Compound; Symmetry; System; Method; Remark; Energy relative to the most stable adatom site on the terrace [eV]
cubic Cu; Fm3̄m, cubic; Sb impurity on the (111) surface, stepped (557) surface, unreconstructed, close-packed {100}-faceted steps, 12.4 Å terraces, atomic Sb adsorbed at hcp terrace sites 7.6 Å apart parallel to the step; PBEsol; "not checked against measurements; on a coarse k-mesh"; 0.04